PBE+D3 predicts that a neutral Cd vacancy (site 2 of 6) in Cd6SSe5 (P3m1) (36-atom cell, from the pure elements) (remark: doubtful: it includes the strain energy of another functional's geometry) has a formation enthalpy of 3.10 eV.

r2SCAN+D3(BJ) predicts that SnSi5C6 (P3m1) has a calculated maximum gap around the Fermi energy of 1.019 eV and a calculated HOMO-LUMO gap of 1.019 eV.